DFT results

Si, nearest-neighbor Sn_Si–Se_Si pair, charge 0, atom: Se with 3 Si at 2.53 Å and 1 Sn at 2.70 Å, part of the defect
functional: r²SCAN ΔSCF
remark: such values missed their lab check, which had only other elements; one k-point can split like atoms by about 0.3 eV
initial-state contribution to the Se 3d core-level shift relative to substitutional Se on the Si site in charge state 0: -0.13 eV